Calculations on NbW2AlN4 (P3m1, trigonal) with PBEsol yield a volume of 11.6 Å³/atom.

With HSEsol, we obtain for Zr2S (P6_3/mmc, hexagonal) (-0.75% [0001] uniaxial strain) a density of states within about 0.2 eV of the Fermi level of 0.300 states/eV per atom, an energy relative to the unstrained cell of 0.858 meV/atom and a uniaxial stress, positive in tension of -1.850 GPa.

With PBEsol, we obtain for ordered SrAs0.25P2.75 (P1, triclinic) a formation energy of -0.63 eV/atom.

Calculations on HfPt3S8 (P-3m1) (+3% biaxial strain in the (0001) plane, other dimensions held) with SG4 yield a theoretical band gap of 0.47 eV.

Calculations on NaSrCO3F (P-6m2, hexagonal) with PBEsol yield a lowest optical phonon at the zone centre (negative if imaginary) of -116.3 cm⁻¹, a mean electronic relative permittivity of 2.311, a long-wavelength refractive index (mean over directions) of 1.520 and a birefringence (extraordinary less ordinary index) of -0.132.

Calculations on Hf3Zr3As3PN2 (Cm, monoclinic) with r2SCAN yield a density of 9.024 g/cm³, a mean distance to the nearest neighbour of 2.429 Å, a lattice constant a of 6.115 Å, a lattice constant b of 10.59 Å, a lattice constant c of 6.536 Å and a β of the conventional cell of 108.2 °.

With r2SCAN, we obtain for HfTi2O (Cmmm, orthorhombic) a formation energy of -1.59 eV/atom.

With HSE06, we obtain for CsPdBr3 (C2/m) (+4.5% biaxial strain in the (100) plane) a theoretical band gap of 2.61 eV.